DFT results

Crystal & Space group & System & Functional & Remark & Result \\
\hline
rhombohedral intermetallic Ta4OsFe2Ir & R-3m & - & PET-OMat-S (machine-learned potential) & without LO-TO splitting & highest zone-center phonon frequency 171 cm-1 \\
rhombohedral bismuth ruthenium iron oxide Bi2RuFeO6 & R3 & +6.75% shear strain between [1-100] and [0001] & PBEsol & - & net magnetic moment 0.38 μB/atom \\